Simulation summary

When Ga2SnTe3 (space group R3m, no. 160) is calculated with r2SCAN+rVV10, the energy of formation is -0.3 eV per atom. When Li11Bi2I5 (space group R3m) is calculated with r2SCAN+rVV10, the energy of formation is -1.0 eV per atom. When InI (space group Fm-3m) is calculated with DFT (r2SCAN), the energy of formation is -0.5 eV per atom. When InI (Cmcm) is measured, the formation enthalpy is -116.3 kJ/mol (298 K). We ran DFT-PBEsol on half-Heusler TiPtGe (space group F-43m, no. 216) and found that its energy of formation is -0.9 eV per atom. When Ca2PbIrO6 (space group P21, no. 4) is calculated with hybrid DFT (HSE06), the energy of formation is -1.7 eV per atom. We ran r2SCAN+rVV10 on Li2CdCl4 (space group C2) and found that its energy of formation is -1.8 eV per atom. When Na2PbI4 (space group C2/m, no. 12) is calculated with r2SCAN+rVV10, the energy of formation is -1.1 eV per atom. When As2Cl2F6 (space group P21/m, no. 11) is calculated with r2SCAN+D4, the energy of formation is -1.9 eV per atom. When CdAl2Te4 (space group I222) is calculated with r2SCAN+rVV10, the energy of formation is -0.5 eV per atom. We ran r2SCAN+U on MnMoCl4 (space group P422, no. 89) and found that its energy of formation is -1.3 eV per atom. When La2Pd9Al8 (space group R-3m, no. 166) is calculated with DFT-PBE, the energy of formation is -0.8 eV per atom. When Ba5PdPbSi (space group Fmmm, no. 69) is calculated with DFT (r2SCAN), the energy of formation is -0.6 eV per atom. We ran DFT (r2SCAN) on Cr3VO8 (space group Immm, no. 71) and found that its energy of formation is -2.3 eV per atom. We ran DFT (r2SCAN) on NiPd (space group P4/nmm, no. 129) and found that its energy of formation is 0.0 eV per atom. We ran DFT (r2SCAN) on K2LiTlBi2 (space group Ibam, no. 72) and found that its energy of formation is -0.5 eV per atom. We ran r2SCAN+U on TiTc2O6 (space group P-31m) (no spin) and found that its energy of formation is -2.2 eV per atom.